Simulation summary

Compound & Space group & System & Functional & Energy relative to the unstrained structure [meV per atom] & Half-trace of the in-plane stress tensor (compression negative) [GPa] \\
\hline
In5Ga2P5As2 & R3m, No. 160 & -0.75% (0001) biaxial strain & DFT (PBEsol) & 1.215 & -1.065 \\
La4S2TeSeH4 & C2/m, No. 12 & -1.5% (010) biaxial strain & SevenNet-0 (machine-learned potential) & 3.558 & -1.969 \\